## monoclinic HfO2, N_O-Ca_Hf complex, defect charge -2, S = 1/2, O position (4 × Hf, d_avg = 2.20 Å), ~C1 point symmetry
DD-PBE0 on HSE06 geometries results
total spin-up minus spin-down population of the Ca atoms: 0.03 electrons
total spin-up minus spin-down population of the Hf atoms: -0.01 electrons
total spin-up minus spin-down population of the N atoms: 0.83 electrons
total spin-up minus spin-down population of the O atoms: 0.15 electrons

## Al diffusion along the coincidence interface of Ru(0001) with Si-terminated 3C-SiC(111), domain-matched at 4:3 surface unit cells, 30° twist, SiC carrying strains of 1.4% and 1.4%
DFT (r2SCAN) results
remark: this method missed its lab check; an idealized interface; metastable, as the host can rebuild around the defect
segregation energy, E_seg, with respect to the most stable bulk site in Ru (negative for attraction): -0.60 eV

## InP (F-43m, cubic), S_P at the In core of the 90° Shockley partial dislocation, Burgers vector 1/6⟨112⟩, line along ⟨110⟩, glide plane (111), core structure: glide set, with the double-period reconstruction, one defect per 16.7 Å of line
DFT (r2SCAN) results
d_NN(S), bulk, q = +1: 2.65 Å
net charge on the sulfur atom from Löwdin population analysis, for the bulk defect with total charge +1: -0.28 e

## boundary diffusion of Ti along the commensurate (coincidence) Ir(111)/3C-SiC(111) interface, Si termination, domain-matched at 4:3 surface unit cells, 30° twist, SiC carrying strains of 1.9% and 1.9%
DFT (r2SCAN) results
remark: this method missed its lab check; an idealized interface
activation energy for diffusion along [-101] (including any defect formation energy): 4.09 eV
activation energy for diffusion along [1-21] (including any defect formation energy): 4.09 eV
minimum activation energy over directions, referenced to bulk diffusion: -0.34 eV
activation enthalpy of s·δ·D_gb relative to volume diffusion, lowest-energy direction: -0.53 eV

## Rh(cod)Cp adsorbed on Rh(100), cod: 1,5-cyclooctadiene
r2SCAN+rVV10//rev-vdW-DF2 results
remark: the same calculation in rev-vdW-DF2 missed its lab check
formation energy (against Rh(cod)Cp(g)): -2.40 eV
formation energy referenced to solid Rh and gas-phase CH4 and H2: 13.21 eV

## Mo_Zn-doped MgZnO2 (Pmc21) at 12.5% site fraction, 2.6×10²¹ Mo/cm³, long-range-ordered alloy, q = 0 dopant with periodic images, r2SCAN lattice of the undoped host, site point group m, no SOC
TASK on r2SCAN geometries results
remark: not checked against measurements; the host is distorted throughout the cell; another form is close in energy, and other methods may prefer it
total magnetic moment per dopant: 2 μB
Mo magnetic moment: 1.75 μB
magnetic moment μ_NN on the neighbors of Mo: 0.02 μB

## OH⁻ attack, with N(CH3)4⁺, on the Si-Si bond of Si(OH)-Si in water, at a corner site of a ten-atom Si cluster capped with H that models a Si(111) surface, reactants plus 3 explicit H2O, preformed etchant complex conc. 1 M, direct non-adduct route
PBE0-D3(BJ)/SMD//B3LYP-D4 results
remark: this method missed its lab check
G(reactant complex) − G(separated reactants) at 25 °C: -27.2 kJ mol⁻¹
ΔG‡ relative to separated reactants at 25 °C (TS1: Si–O forming, Si–Si breaking, H transfer): 45.1 kJ mol⁻¹
ΔG(INT) relative to isolated reactants (bond cleaved, new group on central atom, T = 25 °C): 4.6 kJ mol⁻¹
ΔG‡(TS2, H transfer) measured from the separated reactants at 25 °C: 14.7 kJ mol⁻¹
Gibbs free energy of the product complex relative to the separated reactants at 25 °C: -68.2 kJ mol⁻¹

## a-InGaZnO (In:Ga:Zn = 1:3:6), O atom (neighbours Zn at 1.97 Å (which has 4 O), Zn at 2.04 Å (4 O), In at 2.09 Å (5 O), In at 2.33 Å (6 O); 2.45 Å from the defect) at an O vacancy (charge 0; the missing O was bonded to 1 Ga and 3 Zn; nearest metals Ga at 1.4 Å, Zn at 1.7 Å, Zn at 1.8 Å, Zn at 2.5 Å and Zn at 3.5 Å)
r2SCAN with a full core hole results
remark: such values missed their lab check; a learned potential made the glass
O K-edge XANES onset shift (same atom, with defect minus without): 0.03 eV
O K-edge NEXAFS centroid shift referenced to the same atom without the defect: 0.15 eV

## initially bare cubic TaN(100), then modified (N replaced by 3 Cl: 5.2 per nm²), recoil ejection of Cl from the surface, kick along the outward normal to the Cl atom, which has 4 Cl-Ta bonds to the surface and is outermost, 0.77 nm² cell at 0 K
r2SCAN molecular dynamics results
remark: not checked against measurements; the fragment may still share charge with the slab where its flight was stopped
estimated final outward KE of ejected Cl following a recoil of 5.059 eV: 0.16 eV

## monoclinic ZrO2 (P21/c), Au on Zr's site, net spin 1 μB at charge -4 and 0 μB at charge -5
DD-r2SCAN results
remark: it has rearranged away from the named sites; one charge is never the lowest (negative U); an unsure charge correction; such values missed their lab check
vertical optical emission energy, conduction band to defect, charge -4 before capture: 0.13 eV
vertical electron photoionization energy of the defect in charge state -5: 2.77 eV

## zinc blende BN, Si_B-C_B complex, charge +1, spin 1/2, about Cs symmetry, nucleus: B with 4 N at 1.55 to 1.60 Å, 2.57 Å from the atom with the most spin, mean of 2 alike
PBEsol on HSE06 geometries results
remark: this charge is never the stable one
¹¹B Fermi contact term A_iso: 4.05 MHz
A_dip(¹¹B) (A∥ = A_iso + 2A_dip): 1.11 MHz
C_Q(¹¹B): 0.57 MHz
atomic spin population (Voronoi partitioning): 0.010 electrons

## O vacancy with added 2 H near the interface of SiO2 on Si(001) (model 2), at a depth of 1.4 Å in amorphous SiO2 from interface 1
hybrid DFT (HSE06) results
remark: one site in one model; the passivant doesn't stay bonded at the defect
spin-only total magnetic moment of the supercell, charge state +2: 0.00 μB

## 4H-SiC, vanadium atom occupying a Si lattice site complexed with an As atom occupying a Si lattice site, hk configuration on Si sites, total magnetic moment 1 μ_B for q = +1 and 2 μ_B for q = 0
DFT (r2SCAN) results
remark: such energies were too low in their lab check
vertical optical emission energy, conduction band to defect, charge +1 before capture: 0.95 eV
vertical electron photoionization energy of the defect in charge state 0: 1.60 eV
vertical optical emission energy, defect to valence band, charge 0 before capture: 1.00 eV
E_opt (vertical), hole photoionization to the valence band from charge +1: 1.65 eV

## Si dangling bond backed by two C and one N near the nitrided SiO2/4H-SiC(11-20) interface, 0.6 Å into the 4H-SiC from interface 1, total charge 0, reaction: Si• + H2O → Si-OH + H
RPBE results
remark: one path at one site in one model; the bonds that change differ from those named; the reactants have a lower arrangement; not checked against measurements
reaction energy, ΔE: 0.20 eV

## XeF2 on the α-cristobalite SiO2(101) facet with 4.9 F atoms per nm², coverage 0.61 × 10¹⁴ cm⁻², molecular state
RPBE-D3//r2SCAN+rVV10 results
remark: not checked against measurements
adsorption energy, negative when adsorption is favourable: -0.24 eV

## gas-phase reaction CH3CH2NH2 → C2H4 + NH3
ωB97M(2)//PBE0-D3(BJ) results
remark: the same calculation in ωB97M-V missed its lab check on main-group barriers
one-step enthalpy of activation, 298 K: 283.6 kJ mol⁻¹

## SiO2/GaN(1-100) stack, Ga atom (bonded to 3 N at 1.97 to 2.07 Å and 1 Ga at 2.65 Å; 1.9 Å from the defect's centre; 4.5 Å into the GaN from the interface) (the higher in binding energy of 2 such) at an N vacancy (charge -1; 3.4 Å into the GaN from the interface) in a stack
hybrid DFT (HSE06) results
remark: one small model of the interface
ground-state intrinsic atomic orbital charge q_IAO of Ga: 0.54 e

## Os (P63/mmc, hexagonal), under (0001)[2-1-10] shear, all other stress components relaxed
DFT (r2SCAN) results
Os–Os distance for the most elongated Os–Os neighbor pair under 0% shear strain: 2.675 Å
Os–Os distance for the most elongated Os–Os neighbor pair under 1.4% shear strain: 2.691 Å
Os–Os distance for the most elongated Os–Os neighbor pair under 3.5% shear strain: 2.718 Å
Os–Os distance for the most elongated Os–Os neighbor pair under 7% shear strain: 2.767 Å

## the reaction Al(CH3CH(CH2)CH3)3* → Al(CH3CH(CH2)CH3)2* + CH3CH(CH2)CH3* on Al/Ni-terminated NiAl(110) precovered with 1.2 iPr-amd per nm², 1.64 nm² cell, iPr-amd: N,N'-diisopropylacetamidinate
r2SCAN+rVV10//rev-vdW-DF2 results
remark: the same calculation in rev-vdW-DF2 missed its lab check on clean surfaces' barriers; it may split as it lands; getting through the layer probably has a higher barrier
transition-state energy relative to the adsorbed reactant: 0.25 eV

## MoO2Br2 adsorbed on Mo(321) with an O precoverage of 10.8 nm⁻², 1.11 nm² surface supercell
rev-vdW-DF2 results
remark: the layer rearranges into a higher form than its reference, and a lower one may exist
net atoms-in-molecules (AIM) charge of the adsorbate: -1.91 e
work function shift upon adsorption: 0.28 eV
highest unscaled harmonic adsorbate frequency ω_max: 560 cm-1

## a-GaZnO (Ga:Zn = 1:2), O atom (bonded to 2 Ga and 1 Zn at 1.82 to 2.02 Å), melt-quench model no. 7, without defects
HSE06 on r2SCAN geometries results
remark: such values missed their lab check; a learned potential made the glass
¹⁷O C_Q: 5.57 MHz

## (0001) face of beta-Si3N4 carrying 6.0 NH2 sites and 6.0 NH sites per nm², band of the C-C stretch of CH bonded to two C and Ru (the lower in wavenumber of 2 such; one mode per cell) at the reacting site after the step N-H* + RuCp2 → N-Ru(C5H5)* + CpH, 1.5 nm² supercell
HSE06-D3(BJ) results
remark: not checked against measurements; the product may have lower forms
infrared band strength per cell for out-of-plane polarisation: 8.1 km/mol

## hexagonal La2O3, point defect N_O, N↑ − N↓ equivalent to 0 μB at q = +5 and 1 μB at q = +4
DD-r2SCAN results
remark: an unsure charge correction; such values missed their lab check
emission linewidth at 0 K for electron capture by the +5 charge state: 0.55 eV

## In2O3 in the amorphous phase, O atom (bonded to 4 In; 2.77 Å from the defect) at interstitial H (charge -1; as H on metal; nearest metals In at 1.7 Å, In at 2.2 Å, In at 2.6 Å, In at 2.8 Å and In at 2.9 Å)
DFT (r2SCAN) results
remark: not checked against measurements; a learned potential made the glass; usually not the lowest form at this charge; without the cell's charged background, about 0.2 eV higher per unit of positive charge; with the core hole its sign may differ
O 1s binding energy shift in the initial-state approximation, relative to the O mean in the pristine film: 0.20 eV
initial-state contribution to the O 1s binding energy shift, referenced to the same atom with no defect present: -0.16 eV

## bare rutile SnO2(110), ordered monolayer of the phosphonic acid C8H19O3P (R-PO(OH)2 → RPO3H* + H*, R = octyl, H* on a surface anion), 4.66 molecules per nm², 2 per cell
r2SCAN+rVV10 on rev-vdW-DF2 geometries results
remark: not checked against measurements; sensitive to the slab's thickness; not every molecule is bonded to the surface; a proton has passed between the heads, so the equation gives their average form
ΔE_rxn per molecule (vs uncoated surface + gas, negative if favourable): -3.45 eV

## zinc blende GaN co-doped with 16.7% Li and 16.7% Nb on the cation sites, zero pressure, one Ga32Li8Nb8N48 SQS
r2SCAN+rVV10 results
average effective coordination number of N: 3.8
mean bond distance of N to its bonded neighbours: 1.960 Å

## a-InZnO (In:Zn = 1:3), O atom (neighbours Zn at 1.95 Å (which has 4 O), Zn at 1.97 Å (4 O), Zn at 2.01 Å (4 O), In at 2.28 Å (5 O)), melt-quench model no. 5, without defects, 1 eV smearing, energy calibration from the experimental ZnO peak position
r2SCAN with half a core hole results
remark: such values missed their lab check; a learned potential made the glass
photon energy at which the O K-edge absorption cross section first reaches 0.25 Mb: 531.62 eV
absorption-weighted mean photon energy ⟨E⟩ at the O K edge from 528 to 548 eV: 538.57 eV
energy position of peak 1 of 3 in the O K-edge X-ray absorption near-edge structure: 534.1 eV
position of the 2nd of 3 oxygen K-edge absorption peaks: 536.2 eV
O K-edge absorption peak energy (3rd of 3 peaks): 539.2 eV

## gas-phase reaction Mo(MeCp)(CO)2(NO) + SiH(OSiH3)3 → MoH(CO)2(NO) + Si(OSiH3)3(cyclo[C(CH3)CHCHCHCH]), second reactant: a molecular model of a hydride; surface modeled: silica
PBE0-D3(BJ)//ωB97X-D3(BJ) results
remark: not checked against measurements; the saddle lies below the separated products
298 K activation enthalpy for the singlet channel measured from the separated-reactant asymptote: 208.8 kJ mol⁻¹

## a free-standing (10-10) film of 6 cation layers cut from wurtzite (P63mc) AlN, 3×2 cell, bare, doped with 1 Y for Al per 92 Å² cell, dopants in the outermost cation layer
r2SCAN+rVV10 results
remark: not checked against measurements
solution energy (taking up rock-salt YN and giving off wurtzite AlN): -0.179 eV per Y
change in vacuum-level discontinuity on dopant incorporation (surface near the dopants minus remote surface): -0.88 eV

## cobalt substituted on an W site at the coincidence interface of tetragonal WSi2(110) with Si-terminated 3C-polytype SiC(111), areal solute density 1/0.71 nm⁻², commensurate 4:9 surface cells, θ = 0.2°, ε(SiC) = -1.7%, -2.5%
DFT (r2SCAN) results
remark: not checked against measurements; an idealized interface, with no sites tried inside the SiC
E_seg^FS, substitutional solute from bulk WSi2 to the WSi2 fracture surface (negative = bound): -2.64 eV

## w-AlN, point defect Tc_Al, charge -2, spin 2, about Cs symmetry, nucleus: N with 4 Al at 1.87 to 1.91 Å, 3.4 Å from the atom with the most spin, mean of 2 alike
DD-PBE0 on HSE06 geometries results
isotropic ¹⁴N hfcc: 2.68 MHz
dipolar hyperfine coupling T of ¹⁴N (A∥ = A_iso + 2T): 0.37 MHz
¹⁴N nuclear quadrupole coupling constant: -0.06 MHz
atomic spin population (Voronoi partitioning): 0.033 electrons

## a-InGaO (In:Ga = 1:5), O atom (bonded to 1 In and 2 Ga at 1.82 to 2.05 Å), melt-quench model no. 5, without defects
HSE06 on r2SCAN geometries results
remark: such values missed their lab check; a learned potential made the glass; the sign means little, as η is near 1
¹⁷O C_Q: 4.99 MHz